Computed values

| Formula | Space group | Theory | Result |
|---|---|---|---|
| tetragonal Ag4SbSe5 | I4/m | r2SCAN meta-GGA | spectral reflectance R(λ) at 450 nm 35 %; spectral reflectance R(λ) at 550 nm 38 %; spectral reflectance R(λ) at 633 nm 34 %; spectral reflectance R(λ) at 650 nm 36 % |
| monoclinic Ni2GeF8 | C2/m | r²SCAN+U | largest local spin moment inside an integration sphere 1.75 μB |
| Sc6RuP2 | P-62m | r2SCAN meta-GGA | wavelength at the reflectance minimum 540 nm; R_min at the reflectivity dip 36 % |
| Li2Pd3B | P4332 | r2SCAN meta-GGA | ⟨V_Bader⟩(Li) 3.5 Å3; ⟨V_Bader⟩(Pd) 21.1 Å3; ⟨V_Bader⟩(B) 7.4 Å3 |